formula	case	functional	remark	activation energy of the reaction from the adsorbed state, from the local Arrhenius slope at 250 °C [eV]	decadic logarithm of the rate coefficient in s⁻¹ for reaction out of the adsorbed state at 250 °C	log10(k_−1/s⁻¹) for the reverse step at 250 °C	decadic logarithm of the reaction probability per incident molecule at 250 °C
OH-terminated amorphous SiO2 (4.1 OH nm⁻²)	reaction [CHO2]* + Ru(EtCp)2 → EtCp* + [CHO2]Ru(EtCp) (Ru(EtCp)2 = bis(ethylcyclopentadienyl)ruthenium) at a full inhibitor layer of HCOOH (bound by HCOOH + OH* → CHO2* + H2O; 4.1 per nm²), A = 1.45 nm², P = 10 Pa	transition-state theory on ωB97M-V//r2SCAN+rVV10	not checked against measurements; from a constrained structure, not a true saddle; one patch of a glass that a learned potential made; the slab has a lower form; with estimated vibrations	3.74	-24.9	1.6	-35.2